We ran DFT-HSE06 on neutral antisite cadmium on the magnesium sublattice in ordered Mg0.75Cd0.25Se in P-43m (pure-element reservoirs, 32-atom supercell) (remark: doubtful: it includes the strain energy of another functional's geometry) and found that its defect formation enthalpy ΔH_f is 1.3 eV.
When a neutral Pd vacancy (next to 4 Pd and 8 Zn) in TiPd3Zn2 in P4/mmm (24-atom cell, from the pure elements) is calculated with DFT-r2SCAN, the defect formation enthalpy ΔH_f is 1.5 eV.
When a neutral arsenic monovacancy in BaAs2Te2Se6 in P-1 (pure-element reservoirs, 33-atom supercell) is calculated with DFT-r2SCAN (remark: doubtful: it includes the strain energy of another functional's geometry), the defect formation enthalpy ΔH_f is 0.9 eV.
We ran r²SCAN+D3(BJ)-ATM on a neutral nitrogen monovacancy (site 2 of 3) in ordered In0.6Al0.4N in I-4m2 (pure-element reservoirs, 50-atom supercell) and found that its defect formation enthalpy ΔH_f is 3.2 eV.
We ran DFT-PBEsol on a neutral lithium monovacancy in LiLaGe2 in Pnma (pure-element reservoirs, 32-atom supercell) and found that its defect formation enthalpy ΔH_f is 1.2 eV.
We ran DFT-HSE06 on a neutral Ti vacancy in TiVWSi6 in P2 (36-atom cell, from the pure elements) (remark: doubtful: it includes the strain energy of another functional's geometry) and found that its defect formation enthalpy ΔH_f is 3.6 eV.
We ran DFT (LDA) on a neutral zirconium monovacancy (site 3 of 3) in ordered Zr0.75Ti0.25As in P3m1 (pure-element reservoirs, 32-atom supercell) (remark: doubtful: it includes the strain energy of another functional's geometry) and found that its defect formation enthalpy ΔH_f is 3.6 eV.
We ran PET-MAD-S 1.6 (machine-learned potential) on a neutral Sc vacancy in Mg2Sc3Pd3 in P63/mcm (32-atom cell, from the pure elements) and found that its defect formation enthalpy ΔH_f is 2.6 eV.
When a neutral chromium monovacancy in Ba2CaCr2O6 in I4/mmm (pure-element reservoirs, 44-atom supercell) is calculated with DFT-HSE06, the defect formation enthalpy ΔH_f is 4.2 eV.
When a neutral Zr vacancy (site 1 of 2) in MgZr3Pd12 in P4/mmm (32-atom cell, from the pure elements) is calculated with DFT-PBEsol, the defect formation enthalpy ΔH_f is 5.1 eV.
We ran DFT-r2SCAN on a neutral cadmium monovacancy in ordered Cd0.25Zn0.75S0.5Te0.5 in P3m1 (pure-element reservoirs, 32-atom supercell) (remark: doubtful) and found that its defect formation enthalpy ΔH_f is 3.3 eV.
When a neutral copper monovacancy in BaCu2Si in R-3m (pure-element reservoirs, 32-atom supercell) is calculated with DFT-PBEsol, the defect formation enthalpy ΔH_f is 0.7 eV.
When a neutral arsenic monovacancy in SrBe2PAs in I4mm (pure-element reservoirs, 25-atom supercell) is calculated with PET-OMat-S+D3(BJ) (machine-learned potential), the defect formation enthalpy ΔH_f is 2.7 eV.
When neutral antisite silver on the lanthanum sublattice in LaAg5 in F-43m (La-rich limit, 24-atom supercell) is calculated with DFT-PBEsol, the defect formation enthalpy ΔH_f is 2.7 eV.
We ran PET-MAD-S 1.6 (machine-learned potential) on a neutral V vacancy (site 2 of 4) in V8GaC4 in P-1 (26-atom cell, from the pure elements) and found that its defect formation enthalpy ΔH_f is 3.5 eV.
We ran SCAN+rVV10 on a neutral Rh-on-Pt antisite in Rh5Pt in P-62m (36-atom cell, Rh-rich) (remark: doubtful: it includes the strain energy of another functional's geometry) and found that its defect formation enthalpy ΔH_f is 0.3 eV.
When neutral antisite platinum on the tin sublattice in half-Heusler MgPtSn (pure-element reservoirs, 24-atom supercell) is calculated with DFT-PBEsol (remark: doubtful), the defect formation enthalpy ΔH_f is 1.4 eV.
We ran r²SCAN+D4 on a neutral Au vacancy (8-fold site) in Au4AgZn2Al in R-3m (32-atom cell, from the pure elements) and found that its defect formation enthalpy ΔH_f is 0.7 eV.
When neutral antisite zinc on the cadmium sublattice (site 2 of 4) in ordered Cd0.8Zn0.2S0.2Te0.8 in Cm (pure-element reservoirs, 30-atom supercell) is calculated with SevenNet-l3i5 (machine-learned potential), the defect formation enthalpy ΔH_f is 0.0 eV.
We ran DFT-r2SCAN on a neutral Zr vacancy in ZrTa3C4 in I4/mmm (32-atom cell, from the pure elements) (remark: doubtful) and found that its defect formation enthalpy ΔH_f is 5.1 eV.
We ran DFT-r2SCAN on a neutral platinum monovacancy in Fe3PtNi4 in R-3m (pure-element reservoirs, 32-atom supercell) and found that its defect formation enthalpy ΔH_f is 2.5 eV.
We ran DFT-HSE06 on a neutral Sr vacancy (site 1 of 2) in Sr6SeTe5 in C2/m (36-atom cell, from the pure elements) (remark: doubtful: it includes the strain energy of another functional's geometry) and found that its defect formation enthalpy ΔH_f is 6.8 eV.
When a neutral As-on-P antisite (next to 1 Al and 3 Ga) in Ga5Al3P2As6 in Pm (32-atom cell, from the pure elements) is calculated with PET-OMat-S+D3(BJ) (machine-learned potential), the defect formation enthalpy ΔH_f is 0.2 eV.
We ran LAK on a neutral iridium self-interstitial in IrAsTe in P2_1/c (pure-element reservoirs, 24-atom supercell) (remark: doubtful: it includes the strain energy of another functional's geometry) and found that its defect formation enthalpy ΔH_f is 3.9 eV.